OH-covered bixbyite In2O3(111), bridging OH site density 3.4 per nm², reaction O-InMe2* + O3 → O-InMe(OOOMe)* (oxidant's insertion; following O-H* + InMe3 → O-InMe2* + CH4; the grafted In is bonded to one O and one OH of the surface), 1.78 nm² surface cell by r2SCAN+rVV10 -> In-O internuclear distance across the new bond in the optimized product structure 2.13 Å, C-O internuclear distance across the new bond in the optimized product structure 1.43 Å